Calculated properties

We ran DFT-PBE on LuSc3Au4Sn4 in P-43m and found that its transverse elastic wave velocity in the polycrystal is 2.161 km/s and its Debye temperature (elastic) is 250.8 K.
When In2SiGeO7 in Cm is calculated with MACE-MPA-0 (machine-learned potential), the transverse elastic wave velocity in the polycrystal is 3.172 km/s and the Debye temperature (elastic) is 450.5 K.
When ordered CaTe0.75Se0.25 in Pm-3m is calculated with PET-MAD-S 1.6 (machine-learned potential), the transverse elastic wave velocity in the polycrystal is 2.603 km/s and the Debye temperature (elastic) is 273.0 K.
When HfGeSi4N8 in Pm is calculated with GFN1-xTB (tight binding), the transverse elastic wave velocity in the polycrystal is 2.650 km/s and the Debye temperature (elastic) is 386.9 K.
When Cd12Se9TeS2 in Cm is calculated with Stillinger-Weber (force field), the transverse elastic wave velocity in the polycrystal is 2.364 km/s and the Debye temperature (elastic) is 258.4 K.
When La3Pt3InGa2 in Amm2 is calculated with PET-MAD-S 1.6 (machine-learned potential), the transverse elastic wave velocity in the polycrystal is 1.710 km/s and the Debye temperature (elastic) is 201.9 K.
When ordered BiOI0.25Br0.75 in Pm is calculated with DFT-PBEsol, the transverse elastic wave velocity in the polycrystal is 1.568 km/s and the Debye temperature (elastic) is 184.4 K.
When ordered HgIn1.5Ga0.5Se4 in C2 is calculated with PET-OMat-S (machine-learned potential), the transverse elastic wave velocity in the polycrystal is 1.571 km/s and the Debye temperature (elastic) is 167.6 K.
We ran MACE-MPA-0 (machine-learned potential) on ordered La2Hf0.5Zr1.5O7 in R-3m and found that its transverse elastic wave velocity in the polycrystal is 3.604 km/s and its Debye temperature (elastic) is 489.8 K.
When ordered Mg0.2Zn0.8S in Imm2 is calculated with DFT-PBEsol, the transverse elastic wave velocity in the polycrystal is 2.827 km/s and the Debye temperature (elastic) is 348.2 K.
When ordered GaSb0.25P0.75 in P-43m is calculated with DFT-PBEsol, the transverse elastic wave velocity in the polycrystal is 3.117 km/s and the Debye temperature (elastic) is 367.4 K.
We ran DFT-PBE on ordered Hg0.5Zn0.25Cd0.25Te in I-42m and found that its transverse elastic wave velocity in the polycrystal is 1.605 km/s and its Debye temperature (elastic) is 165.3 K.
We ran MACE-MPA-0 (machine-learned potential) on SnPbSi2CGe3 in Pm and found that its transverse elastic wave velocity in the polycrystal is 2.095 km/s and its Debye temperature (elastic) is 247.4 K.
We ran DFT-PBEsol on ordered Sn0.125Si0.375Ge0.5 in P-43m and found that its transverse elastic wave velocity in the polycrystal is 3.268 km/s and its Debye temperature (elastic) is 378.9 K.
When ordered Sc0.125In0.375Ga0.5N in P1 is calculated with PET-MAD-S 1.6 (machine-learned potential), the transverse elastic wave velocity in the polycrystal is 3.443 km/s and the Debye temperature (elastic) is 484.0 K.
When SnSi2Ge3 in Imm2 is calculated with DFT-PBE, the transverse elastic wave velocity in the polycrystal is 3.207 km/s and the Debye temperature (elastic) is 362.9 K.
We ran PET-OMat-S (machine-learned potential) on Sc2InAl3N6 in P31m and found that its transverse elastic wave velocity in the polycrystal is 4.157 km/s and its Debye temperature (elastic) is 590.9 K.
When RuRh3 in Pm-3m is calculated with DFT-r2SCAN, the transverse elastic wave velocity in the polycrystal is 3.807 km/s and the Debye temperature (elastic) is 526.3 K. As measured, Rh0.75Ru0.25 (alloy, Fm-3m) has a Debye temperature of 396.9 K (calorimetric, from 1.4 to 4.2 K data, low-temperature specific heat).
We ran PET-OMat-S (machine-learned potential) on RhCuAg2 in Cmmm and found that its transverse elastic wave velocity in the polycrystal is 2.017 km/s and its Debye temperature (elastic) is 271.6 K.
We ran PET-MAD-S 1.6 (machine-learned potential) on NaAgAu2F8 in I422 and found that its transverse elastic wave velocity in the polycrystal is 1.595 km/s and its Debye temperature (elastic) is 219.4 K.
We ran EAM (force field) on Ni4FePt3 in I4/mmm and found that its transverse elastic wave velocity in the polycrystal is 1.887 km/s and its Debye temperature (elastic) is 277.0 K.
We ran BLYP+D3 on CaCdZn2O4 in Amm2 and found that its transverse elastic wave velocity in the polycrystal is 1.801 km/s and its Debye temperature (elastic) is 244.8 K.
We ran PET-OMAD-S (machine-learned potential) on Zr2TiN3 in Immm and found that its transverse elastic wave velocity in the polycrystal is 4.386 km/s and its Debye temperature (elastic) is 653.0 K.
We ran PET-OMAD-S (machine-learned potential) on In8P3NAs4 in R3m and found that its transverse elastic wave velocity in the polycrystal is 2.235 km/s and its Debye temperature (elastic) is 253.2 K.